DFT results

Formula  Symmetry  System  Method  Remark  Result  measured
SrYZn  P4/nmm  -  MACE-MPA-0 (machine-learned potential)  -  Hill-averaged shear modulus GH 13.00 GPa; VRH Young's modulus 33.65 GPa; elastic stiffness coefficient c11 40.76 GPa; elastic stiffness coefficient c12 18.54 GPa; elastic stiffness coefficient c13 22.82 GPa; elastic stiffness coefficient c33 35.27 GPa  -
hexagonal Ti2Zn  P-62m  -  HSE06  doubtful: it relaxed to a cell whose proportions differ from the given one's by over 8%  cell volume per atom 16.5 Å³ per atom  -
Mg2ZrO4  C2/m  -  PBEsol  -  average high-frequency dielectric constant 3.546; directionally averaged long-wavelength refractive index 1.883  -
orthorhombic K2Li4AsSb  Pmm2  -  DD-r2SCANH  -  theoretical E_gap 1.87 eV  -
SrCaO2  P4/mmm  on the lattice of CaCdO2  PBEsol  without LO-TO splitting  maximum zone-center phonon frequency (no LO-TO splitting) 467 1/cm  -
monoclinic CdHg4Se2STe2  Cm  -  SevenNet-l3i5 (machine-learned potential)  -  compression modulus 39 GPa  -
orthorhombic Ta2NbAsN2  Amm2  -  HSE06  -  compression modulus 281 GPa  -
cubic RhAuCu4  F-43m  -  vdW-DF-cx  -  cell volume per atom 12.8 Å³ per atom  -
tetragonal LiMgBN2  I-4m2  -  r2SCAN  -  lattice parameter a 3.757 Å; c-axis length 8.871 Å; density 1.859 g/cm³; mean NN distance 1.632 Å  LiMgBN2 (tetragonal): density = 1.81 g/cm³ (X-ray density)
rhombohedral Bi2Se3  R-3m  -4.5% uniaxial strain along [0001]  rVV10  -  frequency of the lowest Γ-point optical mode (negative values denote imaginary frequencies) 42.62 1/cm  -
tetragonal Ti4ZrRh  P4/mmm  using the Hf4ZrRh cell parameters  HISS  -  theoretical E_gap 0.00 eV  -
orthorhombic Cd3Zn2STe4  Imm2  -  PET-OMAD-S (machine-learned potential)  -  frequency of the lowest Γ-point optical mode (negative values denote imaginary frequencies) 30.79 1/cm; mean κ_lat (T = 300 K) 4.503 W m-1 K-1; mean κ_lat of the monoisotopic crystal at room temperature 4.578 W m-1 K-1  -
hexagonal ZrNb2AlC2  P63/mmc  -  PBEsol  -  density of electronic states g(E) within roughly 0.4 eV on either side of the Fermi level 0.301 states/eV per atom; Hill-averaged shear modulus GH 131.7 GPa; VRH Young's modulus 322.6 GPa; elastic stiffness coefficient c11 362.8 GPa; elastic stiffness coefficient c12 112.0 GPa; elastic stiffness coefficient c13 122.2 GPa  -
tetragonal Ti3Au  I4/mmm  -  OFR2  -  density of electronic states g(E) within roughly 0.2 eV on either side of the Fermi level 1.351 states/eV per atom  -
trigonal Ta8Si3C  P-3m1  -  r2SCAN  -  density of electronic states g(E) within roughly 0.4 eV on either side of the Fermi level 0.449 states/eV per atom; highest Γ-point phonon frequency of the simulation cell 518.9 1/cm; E_mix (ref. Ta2C and Ta2Si, both P-3m1) 140.0 meV atom⁻¹  -
monoclinic SnGeTi2O6  Pm  -  LDA  -  hole conductivity effective mass (directional harmonic mean) 1.835 mₑ  -
orthorhombic CaZnVO4  Imma  -  PBEsol+SOC  -  density of electronic states g(E) within roughly 0.4 eV on either side of the Fermi level 0.284 states/eV per atom; maximum spin magnetic moment on a single atom 0.896 Bohr magnetons; max. abs. orbital moment on a single atom 0.021 Bohr magnetons  -
tetragonal W2Cu3Zn  P4/mmm  -  PBEsol  -  cell volume per atom 13.1 Å³ per atom  -
monoclinic FrAu2CuSe2  C2/m  +1% [010] uniaxial strain  r2SCAN  without LO-TO splitting  maximum zone-center phonon frequency (no LO-TO splitting) 301 1/cm  -
TaNbCN  P-3m1  on the lattice of TaMoCN  r2SCAN  -  theoretical E_gap 0.00 eV  -
cubic AgGaC4N4  P-43m  -  vdW-DF3-opt2  -  cell volume per atom 23.3 Å³ per atom  -
tetragonal Ti6Zn2AlIn3  I4mm  -  r2SCAN  -  density of electronic states g(E) within roughly 0.4 eV on either side of the Fermi level 0.833 states/eV per atom; highest Γ-point phonon frequency of the simulation cell 292.3 1/cm; E_mix (ref. Ti3ZnAl2 and Ti3ZnIn2, both P4/mmm) 6.522 meV atom⁻¹  -
monoclinic ScInAl2N4  P2/m  -1% isotropic strain within the (001) plane  M06  -  theoretical E_gap 3.84 eV  -
Pb2Ge3Si3  Amm2  -  HSE06  -  cell volume per atom 25.6 Å³ per atom  -
monoclinic W3Pt  P2/m  -  HSE06  -  density of electronic states g(E) within roughly 0.4 eV on either side of the Fermi level 0.571 states/eV per atom; highest Γ-point phonon frequency of the simulation cell 200.6 1/cm  -
tetragonal CdHgSe2  I-42d  -  HSEsol  -  theoretical lowest direct bandgap 0.511 eV  -
cubic CaPdTe  F-43m  -  rVV10  -  heat of formation -1.06 eV atom⁻¹  -
trigonal silver aluminum sulfide (AgAlS2)  P3m1  under +1.12% shear between [0001] and [11-20]  PBEsol+D3(BJ)  -  total energy per atom referenced to zero strain 0.089 meV atom⁻¹; tangential stress 0.145 GPa  -
Cu2NiSiO4  P2/m  -0.8% uniaxial strain along [001]  HSE06  -  theoretical E_gap 3.06 eV  -
tetragonal Pd3Au  I4/mmm  P = 2 GPa  HSE06  -  cell volume per atom 15.4 Å³ per atom  -
trigonal Ca2MgAl6C6  P-31m  -  PBEsol  doubtful  hole conductivity effective mass (directional harmonic mean) 0.493 mₑ  -
orthorhombic V2PdSi2  Immm  -  PBEsol  -  cell volume per atom 13.5 Å³ per atom  -